| Compound | Symmetry | System | Method | Surface energy [J/m^2] |
|---|---|---|---|---|
| tetragonal Y₂Au₂In | #127 | (100) facet, terminated by half a plane of In, with Au beneath | r2SCAN meta-GGA | 1.20 |
| tetragonal Cs₂CrCl₄ | #139 | (110) facet, terminated by half a plane of Cl, with Cs₂CrCl₂ beneath | r2SCAN+rVV10 | 0.27 |
| monoclinic BaSr₅Te₆ | #12 | (111) facet, Sr₂Te₂-terminated, with BaSrTe₂ beneath | r2SCAN+rVV10 | 0.62 |
| tetragonal ScTi₂Cu₄ | #139 | (101) facet, terminated by half a plane of Sc, with Cu beneath | r2SCAN meta-GGA | 2.12 |
| monoclinic Cs₄PbO₄ | #14 | (100) facet, Cs-terminated, with Cs and O beneath | r2SCAN+rVV10 | 0.27 |
| hexagonal Ba₃MnN₃ | #176 | (10-10) facet, Ba-terminated, with N beneath | r2SCAN meta-GGA | 0.60 |
| monoclinic HfAu₄In | #12 | (100) facet, terminated by 2 Au, with HfIn beneath | r2SCAN meta-GGA | 1.31 |
| monoclinic Bi₂O₂(SO₄) | #15 | (20-1) facet, O-terminated, with 2 O beneath | r2SCAN meta-GGA | 0.51 |
| farringtonite-type Co₃(PO₄)₂ | - | (001) facet, terminated by half a plane of Co, with O beneath | r2SCAN+U | 0.76 |
| orthorhombic SrSc₂Se₄ | #62 | (001) facet, Se-terminated, with Sr beneath | r2SCAN+rVV10 | 0.84 |
| monoclinic Sc₆Se₂S₃ | #12 | (131) facet, Sc₆Se₂S₃-terminated, with Sc₆Se₂S₃ beneath | r2SCAN meta-GGA | 0.63 |
| monoclinic SO₃ | #14 | (10-1) facet, terminated by 2 O, with S beneath | r2SCAN+rVV10 | 0.26 |